{"compound": "Sc2OSSe", "space_group": "P63mc", "method": "PBEsol", "cell parameter a [angstrom]": 3.545, "c lattice constant [angstrom]": 15.95}
{"compound": "IrCu6Al", "space_group": "R-3m", "system": "Sn substituting for Al, 1/4 substitution", "method": "LDA", "cell parameter a [angstrom]": 4.063, "c lattice constant [angstrom]": 20.11, "⟨d⟩ from the doped site to its 8 NNs [angstrom]": 2.560, "volume change per atom [%]": 1.809}
{"compound": "Sc7AlN8", "space_group": "C2/m", "method": "PBEsol", "cell parameter a [angstrom]": 13.66, "length of lattice vector b [angstrom]": 3.127, "c lattice constant [angstrom]": 10.36}
{"compound": "rutile RuO2", "system": "Nb substituting for Ru, 1/8 substitution", "method": "r2SCAN", "cell parameter a [angstrom]": 4.544, "c lattice constant [angstrom]": 3.090, "⟨d⟩ from the doped site to its 6 NNs [angstrom]": 1.985, "volume change per atom [%]": 2.009}